When Ge₃Si₂C in P3m1 is calculated with r2SCAN-L (remark: doubtful: it includes the strain energy of another functional's geometry), the enthalpy of formation is 0.38 eV/atom.
When HgTiPt6 in P4/mmm is calculated with LAK (remark: doubtful: it includes the strain energy of another functional's geometry), the enthalpy of formation is -0.42 eV/atom.
When Hf₅C₄O in Immm is calculated with GAM, the enthalpy of formation is -0.72 eV/atom.
We ran PBEsol on antiperovskite Sc₃InN in Pm-3m and found that its enthalpy of formation is -1.23 eV/atom.
We ran r2SCAN on Y₅P₄Sb in R-3m and found that its enthalpy of formation is -1.77 eV/atom.
When BAlSb₂ in Cm is calculated with PBEsol, the enthalpy of formation is 0.44 eV/atom.
We ran r2SCAN on CoNi₇ in Fm-3m and found that its enthalpy of formation is 0.00 eV/atom.
When CoRh4Ni2Cu in P4mm is calculated with PBEsol, the enthalpy of formation is 0.08 eV/atom.
When In₂TeSe in P-6m2 is calculated with BLYP+D3(BJ), the enthalpy of formation is -0.41 eV/atom.
We ran MACE-MPA-0 (machine-learned potential) on Ag2ZnSnS2Te2 in P1 and found that its enthalpy of formation is -0.23 eV/atom.
When In₂B₆N₅P₃ in P3m1 is calculated with r2SCAN, the enthalpy of formation is -0.09 eV/atom.
When PtGe₂SSe₂ in P3m1 is calculated with HSE06 (remark: doubtful: it includes the strain energy of another functional's geometry), the enthalpy of formation is -0.06 eV/atom.
When Sc2CoVO6 in R3 is calculated with PBEsol (remark: doubtful), the enthalpy of formation is -2.66 eV/atom.
When Al₃Co in Immm is calculated with RPA@PBEsol (remark: doubtful: it includes the strain energy of another functional's geometry), the enthalpy of formation is -0.25 eV/atom. In the lab, Al3Co (phase not stated) shows a formation enthalpy of -36.4 kcal/mol (298 K).
When K₂ScAlF₄Cl₄ in I4/mmm is calculated with SG4, the enthalpy of formation is -2.66 eV/atom.
When Ti3SbTe6 in R-3 is calculated with vdW-DF-cx (remark: doubtful: it includes the strain energy of another functional's geometry), the enthalpy of formation is -0.50 eV/atom.
When NbVF₆ in Fm-3m is calculated with PBEsol (remark: not the ground state), the enthalpy of formation is -2.80 eV/atom.
When InSbSe₄ in P1 is calculated with MACE-MPA-0 (machine-learned potential) (remark: doubtful: it includes the strain energy of another functional's geometry), the enthalpy of formation is -0.24 eV/atom.
We ran LDA on CuIn₆Sb₂ in P-62m (remark: doubtful: it includes the strain energy of another functional's geometry) and found that its enthalpy of formation is 0.05 eV/atom.
We ran PBEsol on In₅N₃As₂ in C2 and found that its enthalpy of formation is 0.04 eV/atom.
When PbTaNO₂ in P4/mmm is calculated with r2SCAN, the enthalpy of formation is -1.76 eV/atom.
We ran SevenNet-0 (machine-learned potential) on TiSn₂TaO₆ in Fm-3m and found that its enthalpy of formation is -2.16 eV/atom.
When YScGaN3 in Imm2 is calculated with LDA (remark: doubtful: it includes the strain energy of another functional's geometry), the enthalpy of formation is -1.46 eV/atom.
We ran PET-MAD-S 1.6 (machine-learned potential) on La₄ZnAg₅ in Amm2 and found that its enthalpy of formation is -0.30 eV/atom.
We ran r2SCAN on BiSbOSe₂ in Cmc2₁ and found that its enthalpy of formation is -0.60 eV/atom.
We ran SevenNet-l3i5 (machine-learned potential) on TaO2 in P21/c and found that its enthalpy of formation is -2.60 eV/atom.
We ran PBEsol on LiAgPb₂Cl₆ in R3 and found that its enthalpy of formation is -1.15 eV/atom.
We ran r2SCAN on AuNiP in P4/nmm and found that its enthalpy of formation is -0.06 eV/atom.
When TaV₂W₂Si₁₀ in I4/mmm is calculated with MACE-MPA-0 (machine-learned potential), the enthalpy of formation is -0.41 eV/atom.
We ran rev-vdW-DF2 on CuSbF₆ in P-31c and found that its enthalpy of formation is -2.07 eV/atom.
We ran HSE06 on Sr₄ZnCdSi₄O₂S₁₂ in P-4 and found that its enthalpy of formation is -1.63 eV/atom.
We ran r2SCAN+D4 on CsRb₃P₂Cl₁₀ in Pmm2 and found that its enthalpy of formation is -1.53 eV/atom.